First-principles data

With r2SCAN meta-GGA, we obtain for CuAu3 in I4/mmm an incompressibility of 155 GPa.